{"formula": "Al-for-W substitution at the (103)[010] symmetric tilt grain boundary in WSi₂ with the C11b structure", "case": "one solute atom per 1.00 nm²", "xc": "RPBE", "remark": "not checked against measurements", "impurity segregation energy at the most favourable site with respect to a substitutional lattice site in bulk WSi₂ (negative = exothermic) [eV]": -0.90}